Computed values

Calculations on Bi4SO3Te2 [C222] with HSE06 (remark: doubtful: it includes the strain energy of another functional's geometry) yield an E_mix (ref. Bi2O2Te and Bi2S2Te, both I4/mmm) of 97.75 meV/atom.